We ran PET-MAD-S 1.6 (machine-learned potential) on arsenopyrite-type RuSbS (+1.5% strain along [010], no Poisson relaxation) and found that its total energy per atom referenced to zero strain is 3.716 meV per atom and its uniaxial stress (tension positive) is 4.133 GPa.
When TaW2 in Fmmm (-2.4% uniaxial strain along [001]) is calculated with EAM (force field), the total energy per atom referenced to zero strain is 9.690 meV per atom and the uniaxial stress (tension positive) is -7.771 GPa.
When tetragonal SrCu2O2 in I4_1/amd (+0.8% (001) biaxial strain) is calculated with MACE-MPA-0 (machine-learned potential), the total energy per atom referenced to zero strain is 0.506 meV per atom and the ⟨σ_∥⟩ (tension positive) is 0.666 GPa.
When Sn2Ge3SiN8 in Cm (-2.4% uniaxial strain along [001]) is calculated with PET-OMAD-S (machine-learned potential), the total energy per atom referenced to zero strain is 7.578 meV per atom and the uniaxial stress (tension positive) is -9.453 GPa.
When trigonal ScCu2GaO4 in P-3m1 (-1.6% strain applied along the [0001] axis) is calculated with MACE-MPA-0 (machine-learned potential), the total energy per atom referenced to zero strain is 2.865 meV per atom and the uniaxial stress (tension positive) is -4.581 GPa.
When orthorhombic K2SnTe3 in Cmce (-0.75% (010) biaxial strain) is calculated with PBE+D3, the total energy per atom referenced to zero strain is 0.450 meV per atom and the ⟨σ_∥⟩ (tension positive) is -0.264 GPa.
When monoclinic Hf2P3I3 in Pm (+2% (001) biaxial strain) is calculated with PBE+D3(BJ), the total energy per atom referenced to zero strain is 4.268 meV per atom and the ⟨σ_∥⟩ (tension positive) is 1.147 GPa.
We ran rigid-ion Morse (force field) on tetragonal Ba2ZrTiO6 in P4/mmm (+3% strain along [001], no Poisson relaxation) and found that its total energy per atom referenced to zero strain is 10.63 meV per atom and its uniaxial stress (tension positive) is 7.750 GPa.
When orthorhombic Sn2GeSiO8 in Cmmm (-1.5% (010) biaxial strain) is calculated with rigid-ion Morse (force field), the total energy per atom referenced to zero strain is 10.24 meV per atom and the ⟨σ_∥⟩ (tension positive) is -10.90 GPa.
We ran PET-OMat-S (machine-learned potential) on tetragonal FeCo2Ni in P4/mmm (+2% strain applied along the [100] axis) and found that its total energy per atom referenced to zero strain is 1.679 meV per atom and its uniaxial stress (tension positive) is 2.490 GPa.
When Ni4SiGe3 in Pm (+1% biaxial strain in the (001) plane) is calculated with MACE-MPA-0 (machine-learned potential), the total energy per atom referenced to zero strain is 1.575 meV per atom and the ⟨σ_∥⟩ (tension positive) is 1.885 GPa.
When lithium niobite (LiNbO2) (-2% (11-20) biaxial strain) is calculated with PET-MAD-S 1.6 (machine-learned potential), the total energy per atom referenced to zero strain is 7.529 meV per atom and the ⟨σ_∥⟩ (tension positive) is -6.621 GPa.